Simulation summary

O adsorbed on a Rh/Ag/Rh(111) sandwich structure strained by +2% by PET-MAD (a learned potential) → O adsorption energy at 1/4 ML -3.74 eV, O adsorption energy from 1/4 to 1/2 ML -2.98 eV, O adsorption energy from 1/2 to 1 ML -1.79 eV, upright O vibration at 1/4 ML 489 cm⁻¹
oxygen on Ru(0001) at +3% strain by PET-MAD (a learned potential) → O adsorption energy at 1/4 ML -3.90 eV, O adsorption energy from 1/4 to 1/2 ML -3.49 eV, O adsorption energy from 1/2 to 1 ML -2.63 eV, upright O vibration at 1/4 ML 493 cm⁻¹
oxygen on a monolayer of Ni on Ru(0001) at -3.5% strain by the mean of r²SCAN and BEEF-vdW → O adsorption energy at 1/4 ML -2.56 eV, O adsorption energy from 1/4 to 1/2 ML -1.91 eV, O adsorption energy from 1/2 to 1 ML -0.486 eV, change in work function at 1/4 ML 0.78 eV, upright O vibration at 1/4 ML 458 cm⁻¹, energy of swapping the top two layers under oxygen 0.17 eV/atom
O on Fe(110) under -4% strain by BEEF-vdW (Quantum ESPRESSO) → O adsorption energy at 1/4 ML -3.22 eV, O adsorption energy from 1/4 to 1/2 ML -1.92 eV, O adsorption energy from 1/2 to 1 ML -1.08 eV, change in work function at 1/4 ML 0.43 eV
atomic oxygen on the Ag monolayer supported on Ti(0001) at a strain of +2% by PET-MAD (a learned potential) → O adsorption energy at 1/4 ML -1.60 eV, O adsorption energy from 1/4 to 1/2 ML -0.318 eV, O adsorption energy from 1/2 to 1 ML 1.11 eV, upright O vibration at 1/4 ML 316 cm⁻¹
oxygen on a monolayer of Co on Rh(111) at +1% strain by r²SCAN (our DFT code) → O adsorption energy at 1/4 ML -3.11 eV, O adsorption energy from 1/4 to 1/2 ML -2.61 eV, O adsorption energy from 1/2 to 1 ML -1.52 eV, change in work function at 1/4 ML 0.50 eV
O on Cu(111) under +3% strain by HSE06 (our DFT code, free layers: 2, k points: 12, layers: 4) → O adsorption energy at 1/4 ML -1.28 eV, O adsorption energy from 1/4 to 1/2 ML 0.0132 eV, O adsorption energy from 1/2 to 1 ML 1.52 eV, change in work function at 1/4 ML 1.22 eV
oxygen adlayer on Re(0001) by r²SCAN (our DFT code, four layers) → O adsorption energy at 1/4 ML -3.84 eV, O adsorption energy from 1/4 to 1/2 ML -3.72 eV, O adsorption energy from 1/2 to 1 ML -3.30 eV, change in work function at 1/4 ML 0.10 eV
O on Sc(0001) under +1.4% strain by HSE06 (our DFT code) → O adsorption energy at 1/4 ML -6.84 eV, O adsorption energy from 1/4 to 1/2 ML -6.74 eV, O adsorption energy from 1/2 to 1 ML -6.61 eV, change in work function at 1/4 ML -0.23 eV
oxygen on a monolayer of Ru on Co on Ru(0001) by PET-MAD (a learned potential) → O adsorption energy at 1/4 ML -3.89 eV, O adsorption energy from 1/4 to 1/2 ML -3.38 eV, O adsorption energy from 1/2 to 1 ML -2.61 eV, upright O vibration at 1/4 ML 519 cm⁻¹
oxygen on Cr(110) at +1% strain by the mean of r²SCAN and BEEF-vdW (remark: unreliable for Cr and the heavier lanthanides) → O adsorption energy at 1/4 ML -4.56 eV, O adsorption energy from 1/4 to 1/2 ML -3.84 eV, O adsorption energy from 1/2 to 1 ML -2.90 eV, change in work function at 1/4 ML 0.065 eV, upright O vibration at 1/4 ML 517 cm⁻¹, energy of swapping the top two layers under oxygen 0.00 eV/atom
O on Ag(111) under +2% strain by the mean of r²SCAN and BEEF-vdW → O adsorption energy at 1/4 ML -0.447 eV, O adsorption energy from 1/4 to 1/2 ML 0.478 eV, O adsorption energy from 1/2 to 1 ML 1.52 eV, change in work function at 1/4 ML 1.15 eV, upright O vibration at 1/4 ML 347 cm⁻¹, energy of swapping the top two layers under oxygen 0.00 eV/atom
O on Pd(111) under +0.6% strain by PET-MAD (a learned potential) → O adsorption energy at 1/4 ML -2.28 eV, O adsorption energy from 1/4 to 1/2 ML -1.63 eV, O adsorption energy from 1/2 to 1 ML -0.249 eV, upright O vibration at 1/4 ML 460 cm⁻¹
O on a monolayer W skin over a Re interlayer on W(110) by PET-MAD (a learned potential) → O adsorption energy at 1/4 ML -5.14 eV, O adsorption energy from 1/4 to 1/2 ML -5.11 eV, O adsorption energy from 1/2 to 1 ML -4.66 eV, upright O vibration at 1/4 ML 518 cm⁻¹
O adsorbed on a Tc/W/Tc(0001) sandwich structure strained by +5% by r²SCAN (VASP, four layers) → O adsorption energy at 1/4 ML -4.17 eV, O adsorption energy from 1/4 to 1/2 ML -4.08 eV, O adsorption energy from 1/2 to 1 ML -2.88 eV, change in work function at 1/4 ML 0.091 eV, upright O vibration at 1/4 ML 486 cm⁻¹
O on V(110) under -4.8% strain by PET-MAD (a learned potential) → O adsorption energy at 1/4 ML -6.43 eV, O adsorption energy from 1/4 to 1/2 ML -5.30 eV, O adsorption energy from 1/2 to 1 ML -4.07 eV, upright O vibration at 1/4 ML 553 cm⁻¹
O adsorbed on monolayer Tc on Re/Pd(111) by the mean of r²SCAN and BEEF-vdW → O adsorption energy at 1/4 ML -3.71 eV, O adsorption energy from 1/4 to 1/2 ML -3.44 eV, O adsorption energy from 1/2 to 1 ML -2.78 eV, change in work function at 1/4 ML 0.24 eV, upright O vibration at 1/4 ML 493 cm⁻¹, energy of swapping the top two layers under oxygen 0.14 eV/atom
O adsorbed on an Al/Ag/Al(111) sandwich structure strained by -0.5% by the mean of r²SCAN and BEEF-vdW → O adsorption energy at 1/4 ML -4.41 eV, O adsorption energy from 1/4 to 1/2 ML -4.79 eV, O adsorption energy from 1/2 to 1 ML -5.29 eV, change in work function at 1/4 ML 0.01 eV, upright O vibration at 1/4 ML 396 cm⁻¹, energy of swapping the top two layers under oxygen 2.2 eV/atom
oxygen on a monolayer of Co on Pt(111) at -4% strain by BEEF-vdW (Quantum ESPRESSO) → O adsorption energy at 1/4 ML -2.80 eV, O adsorption energy from 1/4 to 1/2 ML -2.02 eV, O adsorption energy from 1/2 to 1 ML -1.55 eV, change in work function at 1/4 ML 0.54 eV
O on Pt(111) under -2% strain by r²SCAN (our DFT code, four layers) → O adsorption energy at 1/4 ML -1.01 eV, O adsorption energy from 1/4 to 1/2 ML -0.554 eV
O adlayer on a monolayer Ir film atop Pt on Pd(111) under an imposed strain of +4% by PET-MAD (a learned potential) → O adsorption energy at 1/4 ML -3.66 eV, O adsorption energy from 1/4 to 1/2 ML -2.70 eV, O adsorption energy from 1/2 to 1 ML -2.04 eV, upright O vibration at 1/4 ML 385 cm⁻¹
oxygen adlayer on Be(0001) by BEEF-vdW (VASP, free layers: 2, k points: 12, layers: 4) → O adsorption energy at 1/4 ML -3.84 eV, O adsorption energy from 1/4 to 1/2 ML -3.54 eV, O adsorption energy from 1/2 to 1 ML -1.18 eV, change in work function at 1/4 ML 0.30 eV, upright O vibration at 1/4 ML 473 cm⁻¹
O on W(110) under +2% strain by the mean of r²SCAN and BEEF-vdW → O adsorption energy at 1/4 ML -4.21 eV, O adsorption energy from 1/4 to 1/2 ML -4.16 eV, O adsorption energy from 1/2 to 1 ML -3.63 eV, change in work function at 1/4 ML -0.06 eV, upright O vibration at 1/4 ML 490 cm⁻¹, energy of swapping the top two layers under oxygen 0.00 eV/atom
O adsorbed on a Rh/Ir/Rh(111) sandwich structure strained by +4% by PET-MAD (a learned potential) → O adsorption energy at 1/4 ML -3.05 eV, O adsorption energy from 1/4 to 1/2 ML -2.55 eV, O adsorption energy from 1/2 to 1 ML -1.71 eV, upright O vibration at 1/4 ML 462 cm⁻¹
O on Ni(111) under -2.5% strain by r²SCAN (our DFT code) → O adsorption energy at 1/4 ML -2.30 eV, change in work function at 1/4 ML 0.88 eV
O adlayer on a monolayer Pt film atop Ir on Os(0001) under an imposed strain of +4.5% by PET-MAD (a learned potential) → O adsorption energy at 1/4 ML -2.16 eV, O adsorption energy from 1/4 to 1/2 ML -1.56 eV, O adsorption energy from 1/2 to 1 ML -0.575 eV, upright O vibration at 1/4 ML 414 cm⁻¹
O on Nb(110) under -4% strain by PET-MAD (a learned potential) → O adsorption energy at 1/4 ML -5.72 eV, O adsorption energy from 1/4 to 1/2 ML -5.29 eV, O adsorption energy from 1/2 to 1 ML -4.75 eV, upright O vibration at 1/4 ML 492 cm⁻¹
O adsorbed on an Os/Ir/Os(0001) sandwich structure strained by +4% by r²SCAN (VASP, four layers) → O adsorption energy at 1/4 ML -3.15 eV, upright O vibration at 1/4 ML 474 cm⁻¹
adsorbed oxygen on a single-layer Rh skin on Os(0001) by PET-MAD (a learned potential) → O adsorption energy at 1/4 ML -2.76 eV, O adsorption energy from 1/4 to 1/2 ML -2.28 eV, O adsorption energy from 1/2 to 1 ML -1.27 eV, upright O vibration at 1/4 ML 462 cm⁻¹
O on a monolayer Ti skin over a W interlayer on Ti(0001) by PET-MAD (a learned potential) → O adsorption energy at 1/4 ML -6.95 eV, O adsorption energy from 1/4 to 1/2 ML -6.56 eV, O adsorption energy from 1/2 to 1 ML -6.40 eV, upright O vibration at 1/4 ML 476 cm⁻¹
O on Au(111) under +2% strain by BEEF-vdW (VASP) → O adsorption energy at 1/4 ML -0.0905 eV, change in work function at 1/4 ML 0.57 eV
O adlayer on a monolayer Ir film atop Pd on Cu(111) under an imposed strain of +4.2% by r²SCAN (VASP) → O adsorption energy at 1/4 ML -2.05 eV, O adsorption energy from 1/4 to 1/2 ML -1.32 eV, change in work function at 1/4 ML 0.24 eV, upright O vibration at 1/4 ML 580 cm⁻¹